Simulation summary

formula; symmetry; system; theory; remark; result
amorphous organosilica (SiCOH) with a quarter of its siloxane linkages replaced by Si-CH₂-Si (represented by Si₃₂C₁₆O₄₈H₃₂); -; reaction Si-O + H2 → Si-H + H-O of one molecule with one Si-O bond, once the molecule has reacted with one 1.63 Å bond chosen for a low TS, where the attacked Si had bonds to 3 O and 1 C, and the leaving O to 2 Si with a bond angle of 127°; r2SCAN+rVV10; the glass is a bond-switching model; "distance between the attacked Si and the leaving O 2.93 Å; interatomic distance from the attacked Si center to the attacking H of the reacting molecule 1.47 Å; r(attacking H···transferred H) 2.11 Å; distance between the leaving O and the transferred H 0.97 Å"
zinc-blende BP; F-43m; interstitial C, charge +1, 1 unpaired electron; DFT-HSE06; from a small supercell, whose images affect the defect strongly; "nearest-neighbor C–B distance 1.44 Å; radial force constant of the shortest C–B pair 33.3 eV/Å²; radial distance R of the 2 nearest P atoms from C 1.75 Å; k_stretch(C–P) for the 2 nearest P atoms 18.7 eV/Å²"
amorphous In-Ga-Zn-O (In:Ga:Zn = 1:1:2); -; "O atom (bonded to 1 Ga and 3 Zn; 3.39 Å from the defect) at an O vacancy holding one H (charge -1; as H on metal; the missing O was bonded to 1 In and 2 Zn; nearest metals Zn at 1.9 Å, Zn at 2.3 Å, Zn at 2.9 Å, In at 2.9 Å and Zn at 3.3 Å)"; HSE06 on r2SCAN geometries; "such values missed their lab check; a learned potential made the glass; it may ionize in a larger cell; metals trap two of the electrons, and in HSE06 such forms are almost never as stable as charge +1; includes a lasting rearrangement of the glass"; ¹⁷O quadrupolar coupling constant C_Q 3.49 MHz
N on O's site in amorphous InGaZnO4 of low density (5.53 g/cm³); -; at an O site originally bonded to Ga at 1.88 Å, Zn at 1.96 Å, Zn at 2.03 Å, Zn at 2.12 Å, Fermi level at the conduction band minimum, against ½N2 and ½O2; DD-PBE0; "a learned potential made the glass; not checked against measurements, and a related check on crystals missed; one site in one model"; formation energy in charge state -1 3.07 eV
gaseous Pd(iPr-amd)2; -; iPr-amd: N,N'-diisopropylacetamidinato; PBE0-D3(BJ); -; "central-atom-to-ligand Pd-N distance 2.040 Å; IAO atomic charge at the Pd center 0.66 e; Bader charge of the central Pd atom 0.73 e"
a 5-layer stack of MoS2 in AbA CaC AbA BaB AcA stacking; -; sites lettered from the bottom, anions in capitals; r2SCAN+rVV10; not checked against measurements; "atom-averaged electrostatic potential of layer 5 minus that of layer 4 (counting from the bottom) -61.7 mV; number of electrons transferred per unit area from layer 4 to layer 5 above it 1.79 ×10¹² cm⁻²"
reaction of the silicon oxynitride model cluster Si(NHSiH₃)(OSiH₃)(OH)-NHSiH₃ with aqueous F⁻ to break the Si–N bond; -; plus 3 explicit H2O, etchant conc. 1 M, proceeding associatively; ωB97M-V/SMD//B3LYP-D4; "this method missed its lab check; ωB97M-V's Si-N barriers are far below those from measured etch rates"; "Gibbs energy of activation at 25 °C taken as the largest increase from the reactants or any preceding minimum 67.2 kJ mol⁻¹; lg(k/s⁻¹) per bond from Eyring theory at 25 °C and c(etchant) = 1 mol/L 1.0; Eyring log(k_2/M⁻¹ s⁻¹) per bond at 25 °C and infinite dilution 1.0"
gas-phase reaction MoHCp(CO)3 → MoCp(CO)3 + H; -; -; a collision-limit estimate on r2SCAN-D4//PBE0-D3(BJ) with Lindemann falloff; not checked against measurements; log k upper limit (base 10, k in s⁻¹) at 300 °C and 100 Pa N₂ -8.9
SiF₂N(CH₃)₂_ads → SiFN(CH₃)₂_ads + F_ads on silicon-terminated tetragonal MoSi₂(112); -; -; r2SCAN+rVV10//rev-vdW-DF2; "not checked against measurements; the surface itself rearranges"; Δ_rE for separately adsorbed species 0.26 eV
CH₂C(O)CHC(CH₂)O adsorbed on the Co(0001) surface; -; -; RPBE//rev-vdW-DF2; the same calculation in rev-vdW-DF2 missed its lab check; ΔE_f (vs. CH₄(g), H₂O(g), H₂(g)) 7.82 eV
Ru (hcp) sigma-7 (213̄0)[0001] symmetric tilt boundary containing H; -; solute concentration at the boundary of 1 atom/0.61 nm²; DFT-r2SCAN; this method missed its lab check; minimum segregation energy over all sites, relative to an interstitial site in bulk Ru (negative if bound) -0.31 eV
bare (111) face of platinum; -; 3-hexyne adsorbed, 1.07 nm² supercell, gas pressure 10 Pa; transition-state theory on r2SCAN+rVV10; its electronic state is in doubt; log10 θ_eq of the intact molecule at 250 °C, neglecting reactions 0.0
AlN; -; complex of a C atom occupying a N lattice site and a Ge atom occupying an Al lattice site (C_N–Ge_Al), charge 0, atom: Ge with 1 C at 1.85 Å and 3 N at 1.91 to 1.92 Å, part of the defect; r2SCAN ΔSCF; such values missed their lab check; "Ge 2p binding energy minus that of germanium substituting for aluminum in charge state +1 -1.30 eV; initial-state Ge 2p binding-energy shift with respect to the Ge_Al defect with charge +1 -1.18 eV; core-hole screening contribution to the Ge 2p binding-energy shift with respect to substitutional Ge_Al with charge +1 -0.12 eV"
two-atom system of uncharged S and Ga in free space; -; lowest-energy electronic solution found, classical scattering integral over the repulsive part of the pair potential, energy as E_CM; scalar-relativistic MP2; not checked against measurements; "momentum transfer cross-section σ_mt at a collision energy of 100 eV 3.20 Å²; momentum transfer cross-section σ_mt at a collision energy of 300 eV 1.88 Å²; momentum transfer cross-section σ_mt at a collision energy of 1000 eV 0.981 Å²; momentum transfer cross-section σ_mt at a collision energy of 3000 eV 0.464 Å²"
MgO(111) after surface hydroxylation, with 13.1 OH/nm² in bridging positions; -; "surface O atom (bonded to 3 Mg, and to Ti of the adsorbate; 0.4 Å above the adsorbate-free surface's top heavy atom) beside intact adsorbed TiCl4, surface coverage 1.09 nm⁻²"; PBEsol ΔSCF on r2SCAN+rVV10 geometries; "its lab check passed, but had no case like this; a bond of the surface opens"; "O 1s BE (vs. E_vac of the adsorbate-free surface, one-point calibration to experiment) 533.31 eV; oxygen 1s core-electron binding energy shift (ΔCEBE) from the same level in the substrate 0.95 eV"
(110) face of rutile SnO₂ without adsorbates; -; reaction Sn(OCH3)3* + CH3OH(g) → Sn(OCH3)4* + H* (on O) at a top Sn atom (originally bonded to 5 O), 1.29 nm² slab cell; RPBE//r2SCAN+rVV10; "not checked against measurements; a state may be metastable; sensitive to the slab's thickness"; ΔE_uptake of the ligand -0.04 eV
Si(001)-2×1 with all other surface sites capped by H; -; band of the antisymmetric Ge-H stretch of GeH3 bonded to Ge (4 modes per cell) at the reacting site after the step Ge2H6(g) → GeH3* + GeH3* (at the two atoms of one dimer (bare Ge and bare Ge)), 2.4 nm² per periodic cell; r2SCAN+rVV10; "not checked against measurements; this method's intensities are noisy on Si and Ge, and weak ones by twofold or more; the product may have lower forms"; integrated IR absorption intensity per cell, polarised along the surface normal 23 km/mol
bare Cu(111); -; reaction HBpin → B(pin)* + H* (HBpin = pinacolborane), 0.88 nm² cell; rev-vdW-DF2//r2SCAN+rVV10; not checked against measurements; ΔE, separated reactants → adsorbed products -0.39 eV
monoclinic ZrO₂; P2₁/c; Rh atom occupying a Zr lattice site (Rh_Zr), net spin moment: 2 μB for charge +1, 1 μB for charge 0; DD-r2SCAN; -; "donor level (+/0) above E_v 1.35 eV; donor level (+/0) below E_c 4.66 eV"
4H-SiC; P6₃mc; interstitial Pd (Pdᵢ) diffusion, path: the lowest for long-range travel within one plane, charge 0; DFT-HSE06; "a rival form or path lies close; not checked against measurements"; "pressure derivative of the migration barrier, dE_m/dP 2.8 Å^3; biaxial strain sensitivity of the activation energy for migration, (001) plane, tension positive -33 meV/%; lowest (signed) strain coefficient of the migration energy among orientations, under uniaxial tension along [100] -124 meV/%; upper limit over orientations of the slope of hopping barrier versus tensile strain, uniaxial loading along [100] 140 meV/%"
amorphous In-Ga-Zn-O (In:Ga:Zn = 3:1:2); -; "O atom (bonded to 1 In, 1 Ga and 1 Zn; 3.53 Å from the defect) at an O vacancy (charge +2; the missing O was bonded to 2 In and 1 Ga; nearest metals In at 2.2 Å, In at 2.5 Å, Ga at 3.0 Å, Ga at 3.1 Å and In at 3.3 Å)"; DFT-r2SCAN; "such values missed their lab check; a learned potential made the glass; includes a lasting rearrangement of the glass"; "¹⁷O quadrupolar coupling constant C_Q 4.42 MHz; quadrupolar asymmetry parameter η_Q 0.43"
the gas-phase reaction EtCpH → cyclo[C(CH2)CH2CHCHCH] + CH3; -; EtCpH: 1-ethylcyclopentadiene; r2SCAN-D4//PBE0-D3(BJ); -; ΔH_298K of reaction 248.0 kJ mol⁻¹
SiMe3(OMe) adsorbed on fluorinated α-Al2O3(0001), with 15.3 bridging F per nm²; -; molecular adsorption, coverage 0.73 nm⁻²; rev-vdW-DF2//r2SCAN+rVV10; not checked against measurements; adsorption energy E_ads (negative = exothermic) -0.36 eV
amorphous HfO2 with 6.7 OH per nm²; -; inhibitor layer of butanethiol (bound by BuSH + OH* → C4H9S* + H2O), 1.19 nm² cell; rev-vdW-DF2//r2SCAN+rVV10; "r2SCAN+rVV10 missed its lab check on layers' densities and losses; one patch of a glass that a learned potential made"; saturation packing density, limited by available sites or by a loss of over 0.6 eV in energy gain relative to the first molecule 3.3 molecules per nm²